Task: estimate the PBEsol result for a slab cut parallel to the (001) plane of Ru2Co3 (film thickness ~13 Å, {110}-oriented with respect to the parent cubic axes).
Answer: electronic density of states near the Fermi level (within about 0.2 eV) 1.498 states/eV per atom, spin polarisation of the electronic states near the Fermi level -16.27 % and maximum local spin moment 1.462 Bohr magnetons

Q: What does HSE06 give for bcc Fe(110) surface (Im-3m) (11.8 Å thick film)?
A: The electronic density of states near the Fermi level (within about 0.2 eV) is 0.583 states/eV per atom, the spin polarisation of the electronic states near the Fermi level is -64.63 % and the maximum local spin moment is 3.072 Bohr magnetons.

Task: estimate the r2SCAN+SOC result for cubic TiTaMoIr(110) surface (F-43m) (6.6 Å thick film).
Answer: electronic density of states near the Fermi level (within about 0.2 eV) 0.799 states/eV per atom

Task: estimate the TM result for monoclinic Zr3Ta2C5 (C2/m).
Answer: electronic density of states near the Fermi level (within about 0.2 eV) 0.244 states/eV per atom

Task: estimate the BEEF-vdW result for tetragonal CaCo2P2(100) surface (P4/nmm) (15.4 Å thick film).
Answer: electronic density of states near the Fermi level (within about 0.2 eV) 0.629 states/eV per atom

Q: What does rev-vdW-DF2 give for a (010) film of TiMo3 (about 9 Å thick ({110} on the underlying cubic axes), with Ta for the outermost Ti)?
A: The electronic density of states near the Fermi level (within about 0.2 eV) is 0.801 states/eV per atom.

Task: estimate the r2SCAN result for tetragonal BaCa(110) surface (P4/nmm) (9.9 Å thick film).
Answer: electronic density of states near the Fermi level (within about 0.2 eV) 1.391 states/eV per atom

Q: What does optPBE-vdW give for tetragonal FeCoNi (P4/mmm)?
A: The electronic density of states near the Fermi level (within about 0.2 eV) is 1.087 states/eV per atom, the spin polarisation of the electronic states near the Fermi level is -61.66 % and the maximum local spin moment is 2.490 Bohr magnetons.